Computed values

## GeSb2Te4(10-11) surface (R-3m, #166), 3.7 Å thin film
PET-OMat-S (machine-learned potential) results
E_surf: 0.28 J m-2

## NaCl(001) surface, 11.2 Å thin film
vdW-DF-cx results
E_surf: 0.30 J m-2
measured: surface energy 0.3 J/m² ((001) face, extrapolated to 0 K, cleavage or contact angle)